DFT results

Task: estimate the PBEsol result for molybdenum atoms randomly occupying ruthenium lattice sites in Ru (P6₃/mmc) (c = 12.0/100 per lattice site).
Answer: g(EF), electronic density of states per atom at the Fermi level 0.78 states/(eV atom)

Q: What does PBEsol give for titanium atoms randomly occupying aluminum lattice sites in Ru-Al compound RuAl (Pm3̄m) (12% of Al sites, equivalent to 6.1 per 100 total lattice sites)?
A: The g(EF), electronic density of states per atom at the Fermi level is 0.78 states/(eV atom).